Computed values

V2MnRu [Fm-3m]; r²SCAN; interband contribution to ε2 at 0.5 eV: 90; interband contribution to ε2 at 0.75 eV: 92; interband contribution to ε2 at 1 eV: 37; interband contribution to ε2 at 1.25 eV: 29; interband contribution to ε2 at 1.5 eV: 32; interband contribution to ε2 at 2 eV: 28
O3 Os1 Yb1 [No. 63]; r²SCAN; interband contribution to ε2 at 3 eV: 0.66; interband contribution to ε2 at 5 eV: 5.1
Ge1 S1 Sc4 Te2 [No. 10]; r²SCAN; interband contribution to ε2 at 0.5 eV: 12; interband contribution to ε2 at 0.75 eV: 7.0; interband contribution to ε2 at 1 eV: 4.7; interband contribution to ε2 at 1.25 eV: 8.9; interband contribution to ε2 at 1.5 eV: 13; interband contribution to ε2 at 2 eV: 11
Al4 Pt3 Rh1 Y2 [No. 115]; r²SCAN; interband contribution to ε2 at 3 eV: 7.5; interband contribution to ε2 at 5 eV: 6.8
Ca2AgSb [Fm-3m]; r2SCAN+rVV10; interband contribution to ε2 at 0.5 eV: 76; interband contribution to ε2 at 0.75 eV: 71; interband contribution to ε2 at 1 eV: 31; interband contribution to ε2 at 1.25 eV: 17; interband contribution to ε2 at 1.5 eV: 12; interband contribution to ε2 at 2 eV: 10
CuAl2-type AgIn2; r²SCAN; interband contribution to ε2 at 3 eV: 6.8; interband contribution to ε2 at 5 eV: 2.0
Sc4RhIr2 [R-3m]; r²SCAN; interband contribution to ε2 at 0.5 eV: 31; interband contribution to ε2 at 0.75 eV: 28; interband contribution to ε2 at 1 eV: 33; interband contribution to ε2 at 1.25 eV: 30; interband contribution to ε2 at 1.5 eV: 30; interband contribution to ε2 at 2 eV: 20
RhGa3 [P42/mnm]; r²SCAN; interband contribution to ε2 at 3 eV: 19; interband contribution to ε2 at 5 eV: 12
Pd7Cu2Au3 [Fmmm]; r²SCAN; interband contribution to ε2 at 3 eV: 10; interband contribution to ε2 at 5 eV: 5.0
C1 N1 Sn2 Zr4 [No. 164]; r²SCAN; interband contribution to ε2 at 3 eV: 13; interband contribution to ε2 at 5 eV: 9.9
Al3 Nb12 Pd1 [No. 47]; r²SCAN; interband contribution to ε2 at 0.5 eV: 145; interband contribution to ε2 at 0.75 eV: 75; interband contribution to ε2 at 1 eV: 51; interband contribution to ε2 at 1.25 eV: 42; interband contribution to ε2 at 1.5 eV: 37; interband contribution to ε2 at 2 eV: 29
Ir1 Rh5 Ti2 [No. 38]; r²SCAN; interband contribution to ε2 at 3 eV: 35; interband contribution to ε2 at 5 eV: 7.6
B2 AgZn; r²SCAN; interband contribution to ε2 at 3 eV: 11; interband contribution to ε2 at 5 eV: 3.1
Ra2Yb(BO3)2 [C2/m]; r²SCAN; interband contribution to ε2 at 3 eV: 0.45; interband contribution to ε2 at 5 eV: 0.12
Cs2 F12 Y1 Zn3 [No. 166]; r²SCAN; interband contribution to ε2 at 0.5 eV: 11; interband contribution to ε2 at 0.75 eV: 1.4; interband contribution to ε2 at 1 eV: 0.26; interband contribution to ε2 at 1.25 eV: 0.18; interband contribution to ε2 at 1.5 eV: 0.18; interband contribution to ε2 at 2 eV: 0.43
Zr2CuB2 [Cmmm]; r²SCAN; interband contribution to ε2 at 3 eV: 15; interband contribution to ε2 at 5 eV: 10
O7 Ru2 Sr2 [No. 227]; r²SCAN; interband contribution to ε2 at 3 eV: 5.8; interband contribution to ε2 at 5 eV: 4.3
Sr2Ag4SnSb3 [P-4m2]; r2SCAN+rVV10; interband contribution to ε2 at 3 eV: 15; interband contribution to ε2 at 5 eV: 5.7
Ca2Pt6SiB [R-3m]; r²SCAN; interband contribution to ε2 at 0.5 eV: 42; interband contribution to ε2 at 0.75 eV: 31; interband contribution to ε2 at 1 eV: 27; interband contribution to ε2 at 1.25 eV: 31; interband contribution to ε2 at 1.5 eV: 29; interband contribution to ε2 at 2 eV: 20
Ir2 La1 P1 Sn1 [No. 129]; r²SCAN; interband contribution to ε2 at 0.5 eV: 25; interband contribution to ε2 at 0.75 eV: 23; interband contribution to ε2 at 1 eV: 22; interband contribution to ε2 at 1.25 eV: 26; interband contribution to ε2 at 1.5 eV: 18; interband contribution to ε2 at 2 eV: 17
La7Sn3 [C2/m]; r²SCAN; interband contribution to ε2 at 3 eV: 13; interband contribution to ε2 at 5 eV: 7.4
Mg2 Zr1 [No. 63]; r²SCAN; interband contribution to ε2 at 3 eV: 13; interband contribution to ε2 at 5 eV: 4.1
Pt4 Sb3 Sn1 Sr2 [No. 115]; r²SCAN; interband contribution to ε2 at 0.5 eV: 57; interband contribution to ε2 at 0.75 eV: 33; interband contribution to ε2 at 1 eV: 23; interband contribution to ε2 at 1.25 eV: 17; interband contribution to ε2 at 1.5 eV: 16; interband contribution to ε2 at 2 eV: 13
Co1 Ti2 V1 [No. 225]; r²SCAN; interband contribution to ε2 at 0.5 eV: 40; interband contribution to ε2 at 0.75 eV: 19; interband contribution to ε2 at 1 eV: 19; interband contribution to ε2 at 1.25 eV: 22; interband contribution to ε2 at 1.5 eV: 20; interband contribution to ε2 at 2 eV: 26
Sc4 Y1 [No. 139]; r²SCAN; interband contribution to ε2 at 0.5 eV: 50; interband contribution to ε2 at 0.75 eV: 35; interband contribution to ε2 at 1 eV: 28; interband contribution to ε2 at 1.25 eV: 25; interband contribution to ε2 at 1.5 eV: 20; interband contribution to ε2 at 2 eV: 12
Ga1 Pd3 [No. 140]; r²SCAN; interband contribution to ε2 at 3 eV: 11; interband contribution to ε2 at 5 eV: 7.5
Sc2Ta3C4 [C2/m]; r²SCAN; interband contribution to ε2 at 3 eV: 11; interband contribution to ε2 at 5 eV: 9.9
ZrBi [P4/nmm]; r2SCAN+rVV10; interband contribution to ε2 at 0.5 eV: 18; interband contribution to ε2 at 0.75 eV: 22; interband contribution to ε2 at 1 eV: 18; interband contribution to ε2 at 1.25 eV: 15; interband contribution to ε2 at 1.5 eV: 15; interband contribution to ε2 at 2 eV: 23
Fe1 Rh4 V1 Zn2 [No. 123]; r²SCAN; interband contribution to ε2 at 0.5 eV: 37; interband contribution to ε2 at 0.75 eV: 35; interband contribution to ε2 at 1 eV: 41; interband contribution to ε2 at 1.25 eV: 43; interband contribution to ε2 at 1.5 eV: 40; interband contribution to ε2 at 2 eV: 36
Ni1 Si3 Zr3 [No. 12]; r²SCAN; interband contribution to ε2 at 3 eV: 15; interband contribution to ε2 at 5 eV: 11
As1 Rh1 Zr2 [No. 38]; r²SCAN; interband contribution to ε2 at 0.5 eV: 64; interband contribution to ε2 at 0.75 eV: 40; interband contribution to ε2 at 1 eV: 31; interband contribution to ε2 at 1.25 eV: 21; interband contribution to ε2 at 1.5 eV: 22; interband contribution to ε2 at 2 eV: 25
Ag1 Ga1 Pt2 Sc4 [No. 166]; r²SCAN; interband contribution to ε2 at 3 eV: 8.1; interband contribution to ε2 at 5 eV: 11